Calculated properties

1. BeMgGe2As4 in I-42m, tetragonal: PET-MAD-S 1.6 (machine-learned potential) (remark: without LO-TO splitting) top zone-centre optical mode 504 cm^-1
2. Sc2MnZrO6 in R3: PET-OMat-S (machine-learned potential) (remark: without LO-TO splitting) top zone-centre optical mode 629 cm^-1
3. Sn3N4 in Pnma: MACE-MPA-0 (machine-learned potential) (remark: without LO-TO splitting) top zone-centre optical mode 633 cm^-1
4. LiNi2As2 in I4/mmm, tetragonal: PET-OMat-S (machine-learned potential) (remark: without LO-TO splitting) top zone-centre optical mode 249 cm^-1
5. Ca4S3 in R-3m, rhombohedral: DFT-PBEsol (remark: without LO-TO splitting) top zone-centre optical mode 286 cm^-1
6. ordered CsBaP0.5As0.5 in P4mm, tetragonal: DFT-PBEsol (remark: without LO-TO splitting) top zone-centre optical mode 183 cm^-1
7. ZnInSbSe in R3m, rhombohedral: DFT-PBEsol (remark: without LO-TO splitting) top zone-centre optical mode 195 cm^-1
8. Ta4RhNi in I422: DFT-HSE06 (remark: without LO-TO splitting) top zone-centre optical mode 345 cm^-1